Calculated properties

At the MS-PBEl level, CsRb7As2I2 (space group Pm) (remark: doubtful: it includes the strain energy of another functional's geometry) shows an E_mix (ref. Cs4AsI and Rb4AsI, both R-3m) of 5.895 meV per atom.